DFT results

1. silicon (100) surface (2×1) whose dimers each carry one hydrogen atom and one OH group, with all the groups on the same side of the row, Hf atom (in Cl3Hf; bonded to 3 Cl, and to 2 O of the surface) of the adsorbed product of the step O-H* + HfCl4 → O-HfCl3* + HCl, 0.85 nm⁻² coverage: r2SCAN on r2SCAN+rVV10 geometries (remark: the product may have lower forms; less sure, as electrons probably drifted into a level that the hole pulls down) final-state Bader charge of Hf, including the core-hole charge 2.45 e, core-hole-induced increase in the adsorbate's Bader electron count (overestimates CT) 0.39
2. gaseous BH2(NEtMe)⁺, doublet, cation of: (ethylmethylamino)borane: ωB97X-D3(BJ) Hirshfeld charge q(B) 0.30 e, net Hirshfeld charge on each monatomic H ligand of the central B 0.00 e, Hirshfeld charge of the ethylmethylamido group 0.71 e, Hirshfeld spin on B 0.08, unpaired spin population on each terminal H of the central B from Hirshfeld analysis 0.02, NEtMe spin population (Hirshfeld) 0.88
3. trigonal Ni2Al3 (P-3m1, trigonal), aluminum-site chlorine, Al 1a site: RPBE (remark: not checked against measurements) formation energy above that of the most favorable Cl site, at the Ni-rich extreme where the formation energy of a native defect falls to zero 0.69 eV, formation energy above that of the most favorable Cl site, at the Al-rich extreme where the formation energy of a native defect falls to zero 2.18 eV, E_f − E_f,min for Cl sites at mid-range chemical potentials 1.43 eV
4. cubic boron monoarsenide, arsenic vacancy, minimum-energy configuration at every charge state: hybrid DFT (HSE06) (remark: the same atoms are lower as another defect; not checked against measurements) relaxation volume of the defect with charge 0 -2.3 Å3, (dE_f/dε_∥)_min over orientations, (001) biaxial strain, tension positive, q = 0 9 meV/%, maximum dE_f/dε over defect orientations for biaxial tensile strain in the (001) plane, charge state 0 42 meV/%, dE_f/dε for uniaxial stress ∥ [110] (ε > 0 in tension, q = 0, min. over orientations) -31 meV/%, maximum ∂E_form/∂ε over orientations, uniaxial tension along [110] with lateral relaxation, charge state 0 40 meV/%
5. hydroxylated monoclinic ZrO2(-111), with 4.5 bridging OH per nm², carrying the product of O-H* + Ru(EtCp)2 → O-Ru(EtCp)* + EtCpH, reaction Ru(EtCp)* + H2 → RuH(EtCp)* + H* (with that H on an atom that held the fragment), 1.33 nm² cell: optB88-vdW//r2SCAN+rVV10 (remark: not checked against measurements; the precursor's own reaction is doubtful) ETS − EIS, with the adsorbed state as initial state (IS) 0.59 eV, apparent activation energy relative to the separated reactants 0.48 eV, ΔEr for forming the adsorbed products from the non-interacting reactants 0.25 eV
6. gaseous TeH(SH), name: hydrido(sulfanyl)tellurium: ωB97M-V//ωB97X-D3(BJ) change in cation energy upon geometry optimization from the neutral structure -0.46 eV, anion energy change on optimisation from the neutral molecule's geometry -0.96 eV
7. gas-phase dissociation InMe(OMe)⁻ → In(OMe) + CH3⁻: ωB97M-V//ωB97X-D3(BJ) (remark: not checked against measurements) energy change on dissociation at 0 K 2.34 eV
8. hexagonal rhenium (P6_3/mmc, hexagonal), interstitial hydrogen atom, most stable position, H coordination: 6 Re, H source: H2(g): DFT (r2SCAN) solution energy E_sol excluding zero-point energy 0.12 eV, E_sol (with ZPE) 0.15 eV
9. one Zr atom on free-standing pristine graphene: rev-vdW-DF2 on r2SCAN+rVV10 geometries (remark: the same calculation in r2SCAN+rVV10 missed its lab check) E_bind at the most favourable binding site, free-atom reference, positive when bound 2.15 eV, transition-state energy relative to the isolated atom, for passage through the sheet 4.62 eV
10. bare W(110), reaction [C2H5O]* + HfCp(NMe2)3 → NMe2* + [C2H5O]Hf(C5H5)(NMe2)2 (HfCp(NMe2)3 = (cyclopentadienyl)tris(dimethylamido)hafnium) at a full inhibitor layer of ethanol (bound by EtOH → C2H5O* + ½ H2; 6.7 per nm²), less one molecule per cell,, 1.48 nm² cell: r2SCAN+rVV10 (remark: not checked against measurements; a structure isn't fully relaxed; from a constrained structure, not a true saddle; the reference layer relaxed to a lower form) apparent activation energy relative to the separated reactants 3.18 eV, ETS − EIS, with the adsorbed state as initial state (IS) 3.98 eV
11. amorphous In-Ga-O with In:Ga = 1:1, Ga atom (neighbours O at 1.83, 1.94, 2.04 and 2.10 Å; nearest metal Ga at 2.71 Å; 1.73 Å from the defect) with the most spin in its sphere at an O vacancy (charge +1; the missing O was bonded to 1 In and 2 Ga; nearest metals Ga at 1.7 Å, Ga at 1.7 Å, In at 2.6 Å, In at 3.6 Å and In at 3.9 Å): LAK on r2SCAN geometries (remark: not checked against measurements; a learned potential made the glass; the isotropic part lacks core polarization; this form is never the stable one in HSE06) Ga-69 isotropic HFCC 1372 MHz, ⁶⁹Ga hyperfine tensor principal component with the smallest absolute value 1309 MHz, principal ⁶⁹Ga hyperfine coupling constant of intermediate magnitude 1313 MHz, largest-magnitude principal component of the gallium-69 hyperfine interaction 1492 MHz
12. RuAl (Pm-3m), under a constant hydrostatic pressure of 4 GPa, in shear on (110) along [001], other stresses relaxed, stress and strain counted from the hydrostatic state: DFT (r2SCAN) (remark: not checked against measurements; run without spin, though a magnetic state lies lower at the highest stress; approximate; only a few wavevectors were tested) true stress at the onset of the first instability (soft phonon mode) 19.1 GPa, engineering shear strain γ at first instability 18.3 %